Calculations on the SrPd2As2(110) surface in I4/mmm, No. 139 with r2SCAN yield a workfunction of 3.74 eV.